First-principles data

Crystal, Space group, Functional, Remark, Result
Mg3Hg2ZnS6, P3m1, PET-OMAD-S (machine-learned potential), -, shear modulus (Hill average) 16.30 GPa; Young's modulus (Hill average) 44.80 GPa; elastic constant C11 81.40 GPa; elastic constant C12 50.90 GPa; elastic constant C13 43.99 GPa; elastic constant C33 92.36 GPa
P2Se3, P-3m1, rVV10, -, shear modulus (Hill average) 21.12 GPa; Young's modulus (Hill average) 54.18 GPa; elastic constant C11 110.8 GPa; elastic constant C12 29.20 GPa; elastic constant C13 17.81 GPa
PdAu2In, P4/mmm, PET-OMat-S (machine-learned potential), -, shear modulus (Hill average) 25.86 GPa; Young's modulus (Hill average) 72.49 GPa; elastic constant C11 147.0 GPa; elastic constant C12 113.2 GPa; elastic constant C13 109.7 GPa; elastic constant C33 147.4 GPa
SrCrGe, P4/nmm, SevenNet-0 (machine-learned potential), not the ground state, shear modulus (Hill average) 11.97 GPa; Young's modulus (Hill average) 28.60 GPa; elastic constant C11 68.90 GPa; elastic constant C12 12.94 GPa; elastic constant C13 13.94 GPa; elastic constant C33 7.81 GPa